DFT results

DFT (r2SCAN) gives MnRh [Pm-3m] an energy of the FM state above the lowest magnetic order (collinear or noncollinear) of 1 meV per magnetic atom.